DFT results

| formula | symmetry | system | method | remark | surface energy per unit area [J/m²] |
|---|---|---|---|---|---|
| (11-20)-oriented Al₅Mn surface | P-62m | - | r2SCAN | - | 1.08 |
| (0 1 1)-oriented Bi₅Pd₆Ca₃ surface | Immm | - | r2SCAN | - | 0.56 |
| (10-14)-oriented SrBaNBr surface | R3m | - | r2SCAN | - | 0.34 |
| CaNiN | P42/mmc | (001) surface, no spin | r2SCAN | - | 1.45 |
| ZnGaAlS4 | I-4 | (100) surface | r2SCAN | - | 0.69 |
| (0 4 1)-oriented MoHoB₄ surface | Pbam | - | r2SCAN | - | 2.53 |
| V8Co | R-3 | (01-12) surface | r2SCAN | - | 2.78 |
| alacránite (As8S9) | P2/c | (10-2) surface | r2SCAN+rVV10 | - | 0.21 |
| (1 0 1)-oriented GaY₂LiO surface | P4/mmm | - | r2SCAN | - | 1.21 |
| (1 0 4)-oriented Ni₆O₇ surface | P-1 | - | r2SCAN | - | 0.92 |
| (4 0 1)-oriented Pd₃Mn₂ surface | Cmmm | - | r2SCAN | - | 1.78 |
| (2 1 3)-oriented InFe₂AgTe₄ surface | I-42m | - | r2SCAN+rVV10 | - | 0.49 |
| W₂B (ditungsten boride) | I4/mcm | (1 1 2) surface plane | r2SCAN | - | 3.55 |
| Ba2MgO3 | Fddd | (101) surface | r2SCAN | perhaps lowered by a distortion | 0.30 |
| Li2HfTeO6 | R3 | (2-1-16) surface | r2SCAN | - | 1.53 |
| (1 0 0)-oriented TiNiSi-type CoMnSi surface | - | - | r2SCAN | - | 2.19 |
| (01-15)-oriented GeI₃ surface | R-3 | - | r2SCAN+rVV10 | - | 0.12 |
| Na2AuBi2 | C2/m | (001) surface | r2SCAN | - | 0.38 |
| Sr₂AlNbO₆ (strontium aluminum niobate) | Fm-3m | (3 1 1) surface plane | r2SCAN | may be polar | 2.37 |
| (1 1 2)-oriented FeMnB₂ surface | Pmc2₁ | - | r2SCAN | - | 2.41 |
| (1 0 0)-oriented B2 ZnTi surface | - | - | r2SCAN | - | 2.20 |
| (3 3 1)-oriented CdFe₂ surface | Fd-3m | - | r2SCAN | - | 1.51 |
| (10-11)-oriented Fe₃Ta₄ surface | P6/mmm | - | r2SCAN | - | 3.00 |
| SrWN3 | P21/c | (102) surface | r2SCAN | - | 0.93 |